Simulation summary

We ran PBEsol on CoCuAl (Imma) (external pressure of 8 GPa) and found that its lattice parameter along the a axis is 4.530 Å, its lattice constant b is 4.642 Å, its lattice constant c is 6.657 Å, its ρ_calc is 7.092 g cm⁻³, its average nearest-neighbor distance ⟨dNN⟩ is 2.425 Å and its d_min(Co–first shell) is 2.321 Å. When a two-dimensional (2D) nanosheet of WNI (same cell size and shape as WNBr) is calculated with PBE, the D(E) averaged from about 0.2 eV below to about 0.2 eV above EF is 0.436 states/eV per atom.